Calculated properties

| compound | space group | case | functional | remark | result |
|---|---|---|---|---|---|
| amorphous In-Ga-Zn oxide (In:Ga:Zn = 2:1:2) | - | 10 non-hydroxyl O atoms (those within 4 Å of the defect) at interstitial H (charge +1; as a hydroxyl; nearest metals Zn at 2.5 Å, Zn at 2.5 Å, Ga at 2.5 Å, In at 2.7 Å and In at 3.2 Å) | r2SCAN | not checked against measurements; a learned potential made the glass; without the cell's charged background, about 0.2 eV higher per unit of positive charge | average initial-state O 1s core-level binding energy shift relative to the same atoms in the defect-free structure 0.12 eV |
| Si-N bond breaking by H2O in the water-solvated SiF₃-N(CH₃)SiH₃ cluster model of SiCN | - | 3 further explicit waters, in pure water, associative path | LC-ωPBE-D3(BJ)/SMD//B3LYP-D4 | this method missed its lab check; the change with temperature is unreliable; ωB97M-V's Si-N barriers are far below those from measured etch rates | log10 k (Eyring, per bond, k in s⁻¹, 80 °C, pure water) 5.5; log10 k (Eyring, per bond, k in s⁻¹, 160 °C, pure water) 5.4 |
| gaseous Co2(CO)8 | - | name: dicobalt octacarbonyl | binary-encounter-Bethe (BEB) theory on G0W0 levels//ωB97X-D3(BJ) | not checked against measurements | Maxwellian electron-impact ionization rate coefficient at T_e = 2 eV 8.2e-16 m³/s; Maxwellian electron-impact ionization rate coefficient at T_e = 3 eV 5.3e-15 m³/s; Maxwellian electron-impact ionization rate coefficient at T_e = 5 eV 3.2e-14 m³/s; Maxwellian electron-impact ionization rate coefficient at T_e = 10 eV 1.7e-13 m³/s |
| Sn-doped m-ZrO₂ (P21/c), 6.25 cat% Sn | - | clamped to the polar phase's (111) plane at -2% biaxial strain, in its own lowest orientation, one quasi-random Zr30Sn2O64 cell | PBEsol | not checked against measurements; the monoclinic phase is strongly distorted | mean strain-clamped static permittivity, electronic plus ionic 22.8; static permittivity normal to the film at fixed strain, with its long axis at about 55° to the film's normal, its twofold axis at about 55° to the film's normal and the normal within its acute angle 21.7; direction-averaged optical permittivity 5.27; smallest principal value of ε_r^S (static) 17.0; intermediate principal value of the clamped static dielectric tensor 22.4; maximum principal value of the clamped static dielectric tensor (constant strain) 28.9 |
| AlN | - | Li_Al-O_N complex, charge 0, spin 1/2, about Cs symmetry, nucleus: Al with 4 N at 1.87 to 1.89 Å, 1.89 Å from the atom with the most spin | DD-PBE0 on HSE06 geometries | the isotropic part lacks core polarization | ²⁷Al Fermi contact coupling A_iso -26.5 MHz; b(²⁷Al) = (A_∥ − A_iso)/2 1.28 MHz |
| antipolar orthorhombic (Pbca) ZrO2 with C on 3.12% of the anion sites and compensating vacancies on 3.12% of the O sites | - | stress-free, Zr32C2O60 cell | r²SCAN+rVV10 | not checked against measurements | pseudocubic short-axis length 5.065 Å; length of the middle pseudocubic axis 5.110 Å; longest pseudocubic lattice constant 5.237 Å |
| loss of one F atom from adsorbed BHF₂ to the Pt(111) surface, leaving BHF* and F* | - | - | harmonic transition-state theory on rev-vdW-DF2 | this method missed its lab check on barriers; only an estimate, as no saddle converged; further bonds break past the saddle | log10(k_1/s⁻¹), forward step, T = 200 °C -0.9; log10(k_1/s⁻¹), forward step, T = 300 °C 1.4; log10(k_1/s⁻¹), forward step, T = 400 °C 3.1; reactive sticking coefficient at 300 °C (log10) -12.3 |
| SiO₂(101) (α-cristobalite, 4.9 single silanols/nm²) | - | band of the skeletal bend at N bonded to two C and Hf (mixed with the skeletal bend at Hf bonded to three N and two O; bend of OH bonded to Hf and Si; the 3rd highest in wavenumber of 3 such; one mode per cell) at the reacting site after the step O-H* + Hf(NEt2)4 → O-Hf(NEt2)3* + HNEt2, 1.6 nm² cell | rev-vdW-DF2 | not checked against measurements; the product may have lower forms | IR intensity per cell with the field normal to the surface 2.4 km/mol |
| clean m-ZrO₂ (001) surface | - | etch step *Zr + *OH + HCl(g) → *Zr-Cl + H2O(g) (HCl turning OH into H2O; once the site has reacted with 1 HCl), 1.07 nm² cell | HSE06-D3(BJ)//r²SCAN+rVV10 | not checked against measurements; a lower path may exist; the reference surface relaxed to a lower form; the surface is metastable, as it has a lower form | barrier height referenced to an intermediate 0.47 eV; E_TS (relative to separated reactants) -0.30 eV; reverse energy barrier ΔE‡ relative to an intermediate 0.45 eV |
| P21/c monoclinic Hf₀.₅Zr₀.₅O₂ with cation-site Sc (6.25%) and anion-site Cl (3.12%) | - | stress-free, one quasi-random Hf15Zr15Sc2O62Cl2 cell | r2SCAN | not checked against measurements | calculated electronic band gap (counting any defect levels) 4.27 eV |
| Si dangling bond (three O back bonds) near the interface of SiO₂ with the polar faces of 4H-SiC | - | 4.6 Å into the amorphous SiO2 from interface 1, the Si face, (0001), of 4H-SiC against SiO2, total charge 0, reaction: Si-H + H2S → Si-SH + H2 | r²SCAN+rVV10 | one path at one site in one model; an end point may not be fully relaxed; not checked against measurements | activation energy of the forward reaction 1.99 eV |
| the gas-phase oxidative addition Mo(CH2CHCHCH2)2 + CH3CH2I → Mo(CH2CHCHCH2)2(C2H5)I | - | - | PW6B95-D3(BJ)//ωB97X-D3(BJ) | the same calculation in ωB97M-V missed its lab check on activation energies; backside and radical paths weren't searched | singlet TS enthalpy relative to isolated reactants (T = 298 K) -5.9 kJ mol⁻¹ |
| SiH₃CH₃/RhSi(011) (MnP-type, b < a < c setting, Si-terminated) with 12.6 Si/nm² preadsorbed | - | 1.58 nm² cell | RPBE//rev-vdW-DF2 | the same calculation in rev-vdW-DF2 missed its lab check on clean surfaces; the search may have missed a lower arrangement of the layer; it binds differently on the clean surface | adsorption energy difference from the bare surface (positive if weaker) 0.00 eV |
| Si | - | As_Si-As_Si complex, net spin 0 μB at charge +2 and 1 μB at charge +1 | DD-r²SCAN | the pair isn't bound at some charges; such values missed their lab check | emission linewidth at 0 K for electron capture by the +2 charge state 0.13 eV; emission FWHM at 0 K for hole capture in charge state +1 0.17 eV |
| HfZrO4 | Pc | N on O's site next to W on Hf's site, polar orthorhombic phase, Hf and Zr in alternate (001) planes, charge +3, on the O site with 2 Hf at 2.04 to 2.13 Å and 1 Zr at 2.17 Å | r2SCAN | such values missed their lab check, which had only other elements | initial-state chemical shift of the zirconium 3d binding energy for one atom 3.2 Å from the centre of the defect, referenced to the perfect lattice 0.30 eV; initial-state chemical shift of the zirconium 3d binding energy for one atom 3.3 Å from the centre of the defect, referenced to the perfect lattice 0.58 eV; initial-state chemical shift of the hafnium 4f binding energy for one atom 3.6 Å from the centre of the defect, referenced to the perfect lattice 0.50 eV; initial-state chemical shift of the zirconium 3d binding energy for one atom 3.6 Å from the centre of the defect, referenced to the perfect lattice 0.66 eV |
| atomic N adsorbed on Ru(0001) precovered with 0.6 cymene per nm² | - | 1.59 nm² cell, cymene: p-cymene | RPBE//rev-vdW-DF2 | the same calculation in rev-vdW-DF2 missed its lab check on clean surfaces; the clean surface's cell may differ in width | adsorption energy difference from the bare surface (positive if weaker) -0.05 eV |
| Ge(100)-(2×1), with one SH and one H on each dimer, and every SH on the same side of the row | - | recoil ejection of H from the surface, kick along the outward normal to the H atom, which has 1 H-S bond to the surface and is outermost, 1.28 nm² cell at 0 K, one trajectory after a recoil of 4.562 eV | r²SCAN molecular dynamics | - | ΔE_pot(t = 1.86 fs) 0.54 eV; ΔE_pot(t = 3.95 fs) 1.82 eV; ΔE_pot(t = 6.58 fs) 2.91 eV; ΔE_pot(t = 11.15 fs) 3.50 eV; ΔE_pot(t = 18.01 fs) 3.71 eV |
| InAs | F4̄3m | in shear on (110) along [001], other stresses relaxed | r2SCAN | not checked against measurements | γ_eng at τ_peak 27.1 % |
| cassiterite (SnO₂) | - | Cu_Sn, charge 0, spin 3/2, about C2v symmetry, nucleus: Cu with 6 O at 1.92 to 2.08 Å, part of the defect and with the most spin | DD-PBE0 on HSE06 geometries | not checked against measurements; the ground state is unsure | C_Q(⁶³Cu) -14.4 MHz |
| Pt_4 cluster on the clean RuAl(110) surface | - | lowest flat-lying form | PBEsol | - | d_min(Pt-Pt) in the cluster 2.61 Å; shortest distance to a surface Al atom 2.40 Å; net atomic charge summed over the cluster, Bader method -3.38 e; net spin magnetisation of the cluster by Hirshfeld partitioning 0.0 Bohr magnetons; adhesion energy relative to the free cluster frozen in its supported geometry (positive = bound) 15.40 eV |
| rock salt ZnS with Cd on 50% of the cation sites | - | stress-free, one quasi-random Zn24Cd24S48 cell | r²SCAN+rVV10 | this method missed its lab check | E − E_wz 313.4 meV per formula unit |
| zinc-blende ZnS(110) with a monolayer of H₂S (one per top-layer Zn) that is one-third dissociated to SH and H | - | N atom (in C6H7N; bonded to 2 H and C, and to Zn of the surface; donating an H bond to S) of reacted aniline (bonded to the surface, from which H2S came loose), coverage 0.82 per nm² | r²SCAN ΔSCF on r²SCAN+rVV10 geometries | not checked against measurements; the surface is metastable, as it has a lower form; other products may be lower | N 1s binding energy shift relative to N bonded to 2 H and C in gas-phase aniline -0.54 eV; initial-state part of the N 1s shift (relative to N bonded to 2 H and C in gaseous aniline) 1.33 eV; final-state (screening) part of the N 1s shift (relative to N bonded to 2 H and C in gaseous aniline) -1.87 eV |
| a-GaZnO (Ga:Zn = 1:5) | - | Ga atom (neighbours O at 1.83, 1.84, 1.85 and 1.90 Å; nearest metal Zn at 2.73 Å; 3.41 Å from the defect) at interstitial H (charge +1; as a hydroxyl; nearest metals Zn at 2.5 Å, Zn at 2.5 Å, Zn at 2.6 Å, Zn at 2.8 Å and Zn at 2.9 Å) | HSE06 on r²SCAN geometries | such values missed their lab check; a learned potential made the glass; includes a lasting rearrangement of the glass | ⁷¹Ga NMR quadrupolar coupling parameter C_Q 18.6 MHz; η_Q 0.44 |
| ordered In₀.₂₅Al₀.₇₅P | P4̄3m | Li_Al, an ordered alloy | DD-RSH-CAM | - | minimum stable charge state -2 e |
| pristine monoclinic HfO₂(001) | - | surface O atom (bonded to H and 2 Hf; level with the adsorbate-free surface's top heavy atom) beside reacted hexafluoroacetylacetone (enol) (split into C5HF6O2 (on Hf and O) and H (on O)), coverage 0.95 per nm² | r²SCAN on r²SCAN+rVV10 geometries | the surface is metastable, as it has a lower form; other products may be lower | O Bader charge (ground state) -1.33 e; O Bader charge (core-hole state, incl. hole charge) -0.81 e |
| bixbyite Dy₂O₃ | - | vanadium-for-dysprosium substitution, on the 24d site with 6 O neighbours at a mean 2.28 Å | r2SCAN | - | N_unpaired (excluding 4f, q = +2) 0.0; N_unpaired (excluding 4f, q = +1) 1; N_unpaired (excluding 4f, q = 0) 2; N_unpaired (excluding 4f, q = -1) 3 |
| gas-phase protolysis WH2Cp2 + CH3CH(CH3)OH → WH(CH3CH(CH3)O)Cp2 + H2 | - | - | ωB97M-V//ωB97X-D3(BJ) | this method missed its lab check on transition metals' reaction enthalpies | enthalpy of reaction at 298 K 14.9 kJ mol⁻¹; molar Gibbs energy change on reaction at 100 °C and a pressure of 1 bar 39.1 kJ mol⁻¹; molar Gibbs energy change on reaction at 200 °C and a pressure of 1 bar 45.8 kJ mol⁻¹; molar Gibbs energy change on reaction at 300 °C and a pressure of 1 bar 52.2 kJ mol⁻¹; molar Gibbs energy change on reaction at 400 °C and a pressure of 1 bar 58.5 kJ mol⁻¹ |
| O-deficient orthorhombic Pca2_1 Hf₀.₅Zr₀.₅O₂ with uncompensated vacancies on 1.56% of the O sites | - | (001) film at 0% biaxial strain, one quasi-random Hf16Zr16O63 cell, uniform polarization reversal with the polar and spacer layers swapping roles | PBEsol | the same calculation in r2SCAN+rVV10 missed its lab check; real films switch at far lower fields | E_c (intrinsic, max. path slope, forward) 14.3 MV/cm; intrinsic coercive field from max. dE/dP along the path, backward switching 12.0 MV/cm |
| Si–F bond cleavage in Si(OH)₃-F by OH⁻ in aqueous solution | - | 2 further explicit waters, etchant at 1 mol/L, associative path | ωB97M-V/C-PCM//B3LYP-D4 | this method missed its lab check | Gibbs energy of activation at 25 °C taken as the largest increase from the reactants or any preceding minimum 43.9 kJ mol⁻¹; common logarithm of the transition-state theory (TST) rate per bond per second in 1 molar etchant at 25 °C 5.1 |
| 2H-MoTe₂:Re (P63/mmc, [Re] = 4.1×10²⁰ cm⁻³, 3.12% of Mo sites) | - | bulk layered crystal, periodic array of neutral dopants, at the undoped r2SCAN+rVV10 lattice, site symmetry mm2 | r²SCAN+rVV10 | not checked against measurements; another form is close in energy, and other methods may prefer it | average distance from Re to its nearest neighbors 2.695 Å; length of the shortest bond to rhenium 2.655 Å; longest Re nearest-neighbor bond length 2.715 Å; magnitude of the Re off-centring from the lattice site 0.19 Å; net magnetisation per impurity atom 1 Bohr magnetons; mean undoped-host bond length at the substitution site 2.722 Å |
| solid Lu(C13H28N3)(C5H5)2 (C13H28N3 has SMILES CC(C)N=C([N-]C(C)C)N(C(C)C)C(C)C) | - | molecular crystal, space group P21/c, 4 formula units per primitive cell, hypothetical packing copied from the Y analogue | rev-vdW-DF2 | this method missed its lab check on differences between like compounds; this functional's sublimation energies depend on the pseudopotentials | sublimation energy at 0 K without ZPE 144.1 kJ mol⁻¹; enthalpy of sublimation at 298 K, estimated as the static sublimation energy minus 2RT 139.1 kJ mol⁻¹; E_coh (relative to isolated molecules at the in-crystal geometry) 149.2 kJ mol⁻¹; negative of the intramolecular strain energy in the crystal -5.1 kJ mol⁻¹ |
| clean (010) face of beta-Ga₂O₃ | - | etch step SOCl2(g) → Cl (on 2 Ga) + SOCl (on 1 Ga and 1 O) (SOCl2 breaking its S-Cl bond), 1.37 nm² cell | r²SCAN+rVV10 | the surface is metastable, as it has a lower form; so low a frequency is only rough | TS imag. freq. (lower limit) 71 cm⁻¹ |